- monoclinic NaHf2O3(BO3) (space group No. 7): DFT (r2SCAN) formation energy per atom -3.1 eV/atom
- cubic thallium bismuth diselenide (space group No. 227): r2SCAN+rVV10 formation energy per atom -0.5 eV/atom
- orthorhombic LiV2Mo4N8 (space group No. 63): DFT (PBEsol) formation energy per atom -0.8 eV/atom
- Ta4N (space group Fddd), no spin: DFT (r2SCAN) formation energy per atom -0.6 eV/atom
- monoclinic BiSc2F3 (space group No. 10): r2SCAN+rVV10 formation energy per atom -3.1 eV/atom
- cubic VZn3 (space group No. 221), no spin: DFT (r2SCAN) formation energy per atom -0.1 eV/atom
- Ga2RuOS2 (space group P21/c): r2SCAN+rVV10 formation energy per atom -0.8 eV/atom
- monoclinic Nb2OTe2 (space group No. 11): r2SCAN+rVV10 formation energy per atom -1.2 eV/atom